Within r2SCAN+rVV10, an F atom (bonded to Si of the surface; one of 3 alike) of reacted ClF3 (split into Cl (on Si) and 3 × F (on Si)) on Si(100)-(2×1), with one F on each dimer atom (coverage 0.85 per nm²) (remark: other products may be lower) is found to have a r(F_ads–Si_surf) of 1.60 Å and a vertical distance above the highest heavy atom of the adsorbate-free surface of -1.0 Å.

An F atom (bonded to Si of the surface; one of 3 alike) of reacted ClF3 (split into Cl (on N) and 3 × F (on Si)) on bare (0001)-oriented β-Si₃N₄ surface (at a coverage of 0.67/nm²) was studied in r2SCAN+rVV10 (remark: the surface is metastable, as it has a lower form; other products may be lower), where its r(F_ads–Si_surf) equals 1.57 Å and its vertical distance above the highest heavy atom of the adsorbate-free surface equals 1.0 Å.